Ti2NbN3 in I4/mmm | PET-MAD-S 1.6 (machine-learned potential) (remark: without LO-TO splitting) | ω_max(Γ) 566 cm-1
HfZrN2 in P4/mmm | PET-OMat-S (machine-learned potential) (remark: without LO-TO splitting) | ω_max(Γ) 486 cm-1
ScMo2Ga4 in I4/mmm | MACE-MPA-0 (machine-learned potential) (remark: without LO-TO splitting) | ω_max(Γ) 262 cm-1
KMnFeAs2 in Cmme | PET-OMat-S (machine-learned potential) (remark: without LO-TO splitting) | ω_max(Γ) 294 cm-1